{"compound": "BiSbSe2Te", "space_group": "R3m", "system": "sheet, 2 layers", "method": "HSE06@PBE", "E_vac − E_CBM [eV]": 4.52}